DFT results

r2SCAN+rVV10 run on BaCuAs (P63/mmc), (10-10) surface, ending in half a plane of Ba over CuAs finished: average surface stress (fxx + fyy)/2 (positive in tension) = -0.6 N/m
r2SCAN with HSE06 band edges run on ZnGaAlO4 (#74), V_O center, 8i site, fractional coordinates 0.23, 0.25, 0.02, growth regime where this defect forms most readily (remark: further charges may be stable) finished: defect formation energy ΔHD,q (q = +2, EF = EV) = -3.82 eV, defect formation energy ΔHD,q (q = +1, EF = EV) = -0.93 eV, defect formation energy ΔHD,q (q = 0, EF = EV) = 2.00 eV
DFT-r2SCAN run on VCr3Al2C2 (P3m1), (10-10) surface, ending in Al (out of VCrAl) over 2 Cr (out of Cr2Al) and 2 C and, on the other side, ending in Al (out of Cr2Al) over VCr (out of VCrAl) and 2 C finished: average surface formation energy = 2.00 J/m^2, mean direction-averaged surface stress (tensile positive) = 1.3 N/m
DFT-r2SCAN run on NiAs-type CoS (P63/mmc), (11-20) surface, ending in CoS over CoS finished: displacement of surface sulfur atoms away from the middle of the slab = 0.24 angstrom
PBE0 run on monoclinic Ga2O3, nearest-neighbor Ga_i–C_O pair (remark: C_O–Ga_i(+6) may not be converged) finished: complex binding energy for C_O[+3] + Ga_i[+3] -> (C_O–Ga_i)[+6] (positive if bound) = -1.57 eV
DFT-HSE06 run on PbFCl-type PrOCl(103) surface (#129), outermost layer Cl, subsurface PrO, from the bulk band edges (remark: 4f levels left out) finished: valence band maximum below the vacuum level = 7.1 eV
r2SCAN+rVV10 run on BaIn2As2(001) surface (#10), outermost layer In, subsurface As, from the bulk band edges finished: valence band maximum below the vacuum level = 3.6 eV
DFT-r2SCAN run on La2Au5Al8Si2 (Cmmm), (001) surface, ending in Au3Al4Si2 over La2Au2Al4 finished: vacuum work function = 4.8 eV
r2SCAN+rVV10 run on Zr0.9Ti0.1S3 (#11), configurationally random alloy finished: volume = 21 Å^3/atom
DFT-r2SCAN run on bixbyite In2O3, As interstitial migration, q=+3 (remark: this method missed its lab check) finished: 3D migration barrier = 1.62 eV
DFT-HSE06 run on wurtzite GaN (P63mc), Mg on Ga's site next to Zn on Ga's site finished: complex binding energy for p-type limit, EF = Ev (positive if bound) = 0.26 eV, complex binding energy for EF = Ev + Eg/2 (positive if bound) = -0.50 eV, complex binding energy for n-type limit, EF = Ec (positive if bound) = -0.50 eV, complex binding energy for neutral defects (positive if bound) = 0.26 eV
PBE0 run on hexagonal La2O3 (#164), nearest-neighbor Si_La–Si_La pair finished: complex binding energy for Si_La[+1] + Si_La[+1] -> (Si_La–Si_La)[+2] (positive if bound) = -0.10 eV, complex binding energy for Si_La[-1] + Si_La[+1] -> (Si_La–Si_La)[0] (positive if bound) = 0.69 eV
r2SCAN+U run on MgNiO3 (Pnma), (010) surface, ending in MgO over O, from the bulk band edges finished: electron affinity (EA) = 5.4 eV
DFT-r2SCAN run on Mg5Se4S (Immm), (010) surface, ending in Mg5Se4S over Mg5Se4S, from the bulk band edges finished: valence band maximum below the vacuum level = 5.2 eV
DFT-HSE06 run on Ga3AlP4 (#215), Fe_Ga center finished: zero-phonon line for electron capture in charge state 0 = 1.53 eV, relaxation energy E_rel (electron capture, initial charge 0) = 0.12 eV, luminescence peak if a centre of charge 0 captures an electron radiatively = 1.41 eV, PL FWHM (300 K, electron capture, initial charge 0) = 0.18 eV
DFT-r2SCAN run on CsCl-type CaPd (Pm-3m), (100) surface, ending in half a plane of Ca over Pd finished: specific surface energy = 1.2 J/m^2